## EtOH adsorbed on α-cristobalite SiO2(101) with 4.9 OCH3 per nm², intact molecule, surface coverage 0.61 nm^-2
r2SCAN+rVV10 results
remark: distant slab atoms move, so it may depend on the cell's size
shortest nonbonded distance from adsorbate H to surface O: 2.33 Å